Calculated properties

| compound | symmetry | case | method | result |
|---|---|---|---|---|
| monoclinic In3Cu5O4 | P2 | - | SevenNet-0 (machine-learned potential) | ΔE_f -0.54 eV atom⁻¹ |
| cubic Zn4SO3 | P-43m | N_O defect, 1 of 12 replaced | PBE | lattice parameter a 4.817 Å; average nearest-neighbor distance at the 4-coordinate dopant site 1.985 Å; ΔV/V (per-atom volumes) -0.059 % |
| trigonal CdAl2HfO6 | P-3m1 | Cu_Cd defect, 1 of 4 replaced | PBEsol+U | net spin magnetic moment per cell 1 μB; highest spin moment of any atom 0.620 μB |
| orthorhombic GeSc2Se2Te2 | F222 | - | PBE | cell volume per atom 26.9 A^3/atom |
| orthorhombic BaSrCuO3 | Imm2 | - | PBEsol | theoretical electronic band gap 0.00 eV |
| hexagonal TiSeTe | P-6m2 | P_Te defect, 1 of 8 replaced | rev-vdW-DF2 | energy of substitution 0.45 eV |
| Al8Te2Se3S3 | Cm | - | HSE06@PBE | theoretical min. direct gap 1.921 eV |
| monoclinic As4P | Cm | - | r2SCAN | density of states within about 0.4 eV of the Fermi energy 0.117 states/eV per atom |